According to r2SCAN molecular dynamics, the recoil ejection of HfF from the surface of amorphous HfO2 with 6.7 OH per nm², then with OH replaced by F at 1.7 per nm² (1.19 nm² cell, 0 K, initial velocity along the outward normal given to the whole HfF unit, which is anchored by 5 Hf-O bonds and whose Hf sits 3.22 Å below the top atom) (remark: not checked against measurements; may be off, as the trajectory didn't conserve energy well; a learned potential made the glass; the threshold for a recoil of one of its atoms alone could be quite different) has an E_th for ejection of Hf as HfFO(OH) of 17.1 eV.